ordered Sb<sub>2</sub>Se<sub>1.5</sub>Te<sub>1.5</sub> [C2/m] / r2SCAN+D3(BJ) / mean interlayer distance: 10.02 Å
MoSeTe [Pm] / PBE+D3(BJ) / mean interlayer distance: 13.07 Å
ordered Sn<sub>0.5</sub>Ge<sub>0.5</sub>SSe [C2/m] / r2SCAN+D3(BJ) / mean interlayer distance: 6.143 Å
ordered Sb<sub>2</sub>S<sub>0.5</sub>Se<sub>0.5</sub>Te<sub>2</sub> [Pm] / PBE+D3(BJ) / mean interlayer distance: 9.684 Å
ordered W<sub>0.5</sub>Mo<sub>0.5</sub>S<sub>1.5</sub>Se<sub>0.5</sub> [Pm] / PBE+D3(BJ) / mean interlayer distance: 6.121 Å
ordered ZrS<sub>0.5</sub>Se<sub>1.5</sub> [Cm] / r2SCAN+D3(BJ) / mean interlayer distance: 6.109 Å
ordered Sn<sub>0.5</sub>Si<sub>0.5</sub>SSe [Pm] / PBE+D3(BJ) / mean interlayer distance: 5.908 Å
ordered WS<sub>1.5</sub>Se<sub>0.5</sub> [P2/m] / PBE+D3(BJ) / mean interlayer distance: 6.160 Å
BiSb<sub>3</sub>S<sub>3</sub>Te<sub>3</sub> [Cm] / PBE+D3(BJ) / mean interlayer distance: 9.175 Å
HfSSe [P2<sub>1</sub>/m] / PBE+D3(BJ) / mean interlayer distance: 5.971 Å
NbWMo<sub>2</sub>S<sub>8</sub> [Pm] / PBE+D3(BJ) / mean interlayer distance: 5.889 Å
CrAsSe<sub>4</sub> [P2/m] / rev-vdW-DF2 / mean interlayer distance: 5.486 Å
Zr<sub>2</sub>WTiSe<sub>8</sub> [P2/m] / rev-vdW-DF2 / mean interlayer distance: 6.124 Å
SnBiSbTe<sub>4</sub> [P2<sub>1</sub>/m] / rev-vdW-DF2 / mean interlayer distance: 13.91 Å
W4MoS10 [Cm] / PBE+D3(BJ) / mean interlayer distance: 6.032 Å
CoMoS<sub>2</sub>Se<sub>2</sub> [Cm] / rev-vdW-DF2 / mean interlayer distance: 5.979 Å
CdGeI<sub>4</sub> [Pm] / PBE+D3(BJ) / mean interlayer distance: 6.862 Å
beta-V<sub>2</sub>O<sub>5</sub> / PBE+D3(BJ) / mean interlayer distance: 7.225 Å
Sn3S2Se4 [C2/m] / r2SCAN+D3(BJ) / mean interlayer distance: 6.153 Å
Sn<sub>2</sub>BiSb<sub>3</sub>Te<sub>8</sub> [Pm] / rev-vdW-DF2 / mean interlayer distance: 13.88 Å
NbWMoS<sub>6</sub> [Cm] / PBE+D3(BJ) / mean interlayer distance: 5.872 Å
La2C2IBr [Cm] / PBE+D3(BJ) / mean interlayer distance: 10.32 Å
ordered BiSbSe<sub>1.5</sub>S<sub>0.5</sub>Te [Pm] / PBE+D3(BJ) / mean interlayer distance: 9.562 Å
ordered W<sub>0.5</sub>Mo<sub>0.5</sub>Se<sub>1.75</sub>Te<sub>0.25</sub> [Pm] / PBE+D3(BJ) / mean interlayer distance: 6.436 Å
ordered Hf<sub>0.5</sub>Zr<sub>0.5</sub>SeTe [P2/m] / r2SCAN+D3(BJ) / mean interlayer distance: 6.571 Å
Sc4COCl4 [P2/m] / PBE+D3(BJ) / mean interlayer distance: 8.790 Å
VNbAs2Br2 [Cm] / PBE+D3(BJ) / mean interlayer distance: 6.305 Å
Bi<sub>4</sub>Sb<sub>2</sub>Te<sub>9</sub> [C2/m] / PBE+D3(BJ) / mean interlayer distance: 10.07 Å
MoReS<sub>3</sub>Se [Pm] / PBE+D3(BJ) / mean interlayer distance: 6.132 Å
ZnWO<sub>4</sub> [C2/c] / PBE+D3(BJ) / mean interlayer distance: 6.431 Å
ScAgBr4 [P2/m] / PBE+D3(BJ) / mean interlayer distance: 6.201 Å
CuSb4AlTe8 [C2/m] / rev-vdW-DF2 / mean interlayer distance: 13.34 Å